Computed values

Q: What does r²SCAN give for LiHfAuZn (No. 216)?
A: The density is 11.63 g/cm³, the energy above competing phases is 31 meV/atom and the cohesive energy is 3.61 eV/atom.

Q: What does optB88-vdW give for IrTeI (No. 11)?
A: The density is 8.70 g/cm³.

Task: estimate the GGA-PBEsol result for MgIn2Te3 (Immm).
Answer: density 6.25 g/cm³ and states at Fermi level 0.30 per eV per atom

Task: estimate the r²SCAN result for AgCu₃Ga₆O₉ (No. 11).
Answer: density 6.67 g/cm³, energy above competing phases 49 meV/atom, cohesive energy 4.61 eV/atom and states at Fermi level 0.07 per eV per atom

Task: estimate the r2SCAN+rVV10 result for NaHgI (No. 129).
Answer: density 6.17 g/cm³, cohesive energy 1.99 eV/atom and states at Fermi level 0.107 per eV per atom

Q: What does r²SCAN give for maleevite (BaSi₂B₂O₈)?
A: The density is 3.75 g/cm³, the energy above competing phases is -14 meV/atom and the cohesive energy is 6.57 eV/atom.

Task: estimate the r2SCAN+rVV10 result for Ca₂SnAsBr₅ (No. 156).
Answer: density 3.88 g/cm³ and cohesive energy 3.68 eV/atom

Q: What does r²SCAN give for ZnGa3TiN5 (C2221)?
A: The density is 5.62 g/cm³, the energy above competing phases is 36 meV/atom and the cohesive energy is 4.64 eV/atom.